Computed values

PBEsol predicts that MoV<sub>4</sub>Zr (F-43m) has a density of states within about 0.4 eV of the Fermi level of 1.274 states/eV per atom. LDA gives the neutral Mg vacancy in CuPt<sub>5</sub>Mg<sub>2</sub> (I4/mmm) (supercell size: 32 atoms, reference: pure elements) (remark: doubtful: it includes the strain energy of another functional's geometry) a defect formation energy of 4.02 eV. MACE-MPA-0+D3(BJ) (machine-learned potential) predicts that NbEuNaKO<sub>5</sub> (100) (P4/nmm) (8.5 Å thin film) has a surface energy of 1.04 J/m². r2SCAN0 predicts that the neutral Se vacancy (site 3 of 5) in HgCd<sub>5</sub>Se<sub>5</sub>Te (Cm) (36 atoms per supercell) has a calculated widest gap near the Fermi level of 2.632 eV and a calculated gap between filled and empty levels of 2.632 eV. LDA gives a neutral Ca interstitial in CaPS<sub>3</sub> (R-3) (40 atoms per supercell) (remark: doubtful) a net spin moment of the cell of 0.000 μB. MS0 gives orthorhombic perovskite calcium zirconate a mean electron mass of 0.84 electron masses. BEEF-vdW gives Bi<sub>3</sub>Te<sub>2</sub>Se<sub>2</sub> (C2/m) a density of states within about 0.2 eV of the Fermi level of 0.380 states/eV per atom. GLLB-SC gives BaSeS (Cmcm) a calculated band gap of 2.24 eV.